Task: estimate the the study of a defect in HSE06 (with r²SCAN's lattice and size correction) result for Ge-site Sb (SbGe) in cristobalite-type germanium(IV) oxide [P41212, No. 92].
Answer: depth of the defect donor level from the conduction band edge (HSE06 hybrid functional) 1.83 eV, EA − E_VBM of the defect (HSE06) 3.89 eV and depth of the deepest CTL from the closest band edge (HSE06 hybrid functional) 1.83 eV

Q: What does a hydrogen-like model (on r²SCAN+rVV10's band mass) give for H in an interstitial position (H(i)) in tetragonal ordered Mg0.2Hg0.8Se [I-4m2, No. 119] (remark: a hydrogen-like estimate)?
A: The depth of the defect donor level from the conduction band edge (HSE06 hybrid functional) is 0.00 eV and the depth of the deepest CTL from the closest band edge (HSE06 hybrid functional) is 0.00 eV.

Q: What does the study of a defect in HSE06 (with r²SCAN's lattice and size correction) give for the Ca self-interstitial (Ca(i)) in CaFe2O4-type monocalcium gallate?
A: The depth of the defect donor level from the conduction band edge (HSE06 hybrid functional) is 0.65 eV and the depth of the deepest CTL from the closest band edge (HSE06 hybrid functional) is 0.83 eV.

Task: estimate the a hydrogen-like model (on r²SCAN's band mass) result for As on Ge's site in Ca3GeO [Pnma] (remark: a hydrogen-like estimate).
Answer: depth of the defect donor level from the conduction band edge (HSE06 hybrid functional) 0.00 eV and depth of the deepest CTL from the closest band edge (HSE06 hybrid functional) 0.00 eV

Task: estimate the the study of a defect in HSE06 (with r²SCAN+rVV10's lattice and size correction) result for F in an interstitial position (F(i)) in orthorhombic tetraindium tritelluride [Pnnm, No. 58].
Answer: depth of the defect donor level from the conduction band edge (HSE06 hybrid functional) 0.06 eV, EA − E_VBM of the defect (HSE06) 0.46 eV and depth of the deepest CTL from the closest band edge (HSE06 hybrid functional) 0.06 eV

Task: estimate the the study of a defect in HSE06 (with r²SCAN's lattice and size correction) result for Ga on Sr's site in BaSr3Ti4O12 [I4mm].
Answer: depth of the defect donor level from the conduction band edge (HSE06 hybrid functional) 0.71 eV, EA − E_VBM of the defect (HSE06) 2.75 eV and depth of the deepest CTL from the closest band edge (HSE06 hybrid functional) 0.71 eV

Q: What does a hydrogen-like model (on r²SCAN+rVV10's band mass) give for Br on Se's site in Cd8Te7Se [F-43m] (remark: a hydrogen-like estimate)?
A: The depth of the defect donor level from the conduction band edge (HSE06 hybrid functional) is 0.01 eV and the depth of the deepest CTL from the closest band edge (HSE06 hybrid functional) is 0.01 eV.

Q: What does the study of a defect in HSE06 (in r²SCAN+rVV10's lattice) give for Se-site Br (BrSe) in hexagonal tungsten(IV) selenide [P63/mmc, No. 194]?
A: The depth of the defect donor level from the conduction band edge (HSE06 hybrid functional) is 0.24 eV and the depth of the deepest CTL from the closest band edge (HSE06 hybrid functional) is 0.24 eV.